Simulation summary

Calculations on the (100) Ba2Ag3Se2S2 surface [No. 139] (4.8 Å film) with DFT-PBEsol yield a D(E) averaged from about 0.2 eV below to about 0.2 eV above E_F of 0.489 states/eV per atom.